According to DFT-r2SCAN, an O atom (bonded to 2 In and 1 Ga at 1.83 to 2.11 Å) in amorphous indium-gallium oxide (2:1 In:Ga) (no defects, quench #1) (remark: such values missed their lab check; a learned potential made the glass) has a ¹⁷O QCC (C_Q) of 5.37 MHz and an asymmetry parameter η of the electric field gradient tensor of 0.63.
According to r2SCAN + a Boltzmann size-effect model, LuNi₂Si₂ in I4/mmm, no. 139 (single-crystalline, specularity parameter p = 0, average over crystal orientations) (remark: not checked against measurements; its bulk resistivity comes from a calculation that missed its lab check) has a thin-film resistivity at 295 K and 5 nm thickness of 28.0 micro-ohm cm, a thin-film resistivity at 295 K and 10 nm thickness of 22.8 micro-ohm cm, a thin-film resistivity at 295 K and 20 nm thickness of 20.0 micro-ohm cm and a thin-film resistivity at 295 K and 50 nm thickness of 18.4 micro-ohm cm.
According to r2SCAN+rVV10, the reaction O-H* + Mo(NtBu)2(NMe2)2 → O-Mo(NtBu)(NHtBu)(NMe2)2* (addition across a double bond) on α-cristobalite SiO2(101) with 4.9 single silanols per nm² (1.63 nm² cell) has a transition-state Bader charge of the reacting O atom of -1.54 e, a transition-state Bader charge of the reacting H atom of 0.57 e, a transition-state Bader charge of the reacting Mo atom of 2.31 e and a transition-state Bader charge of the reacting N atom of -1.21 e.
At the PBEsol (partly with r2SCAN force constants) + T-matrix and Boltzmann transport level, interstitial O in BN in F-43m (neutral) (remark: the same calculation in r2SCAN missed its lab check; from a small supercell, whose images affect the defect strongly) shows a κph (T = 300 K, n_def = 1 × 10¹⁷ cm⁻³) of 867 W/(m·K), a kL (300 K, defect conc. 1e18 cm⁻³) of 852 W/(m·K), a lattice thermal conductivity at 300 K for a defect concentration of 1 × 10¹⁹ cm⁻³ of 741 W/(m·K), a lattice thermal conductivity κL (300 K, 1e20 defects/cm³) of 423 W/(m·K) and a lattice thermal conductivity (LTC) with 1 × 10^21 defects/cm^3 at T = 300 K of 160 W/(m·K).